Simulation summary

| Crystal | Case | Method | Bond distance of the new Y–F bond in the final state [Å] |
|---|---|---|---|
| hydroxylated bixbyite Y2O3(111), with 3.1 bridging OH per nm² | etch step *Y + *OH + HF(g) + NH3(g) → *Y-F + H2O(g) + NH3(g) (HF turning OH into H2O, with NH3 as the proton's relay), 1.94 nm² surface cell | r2SCAN+rVV10 | 2.35 |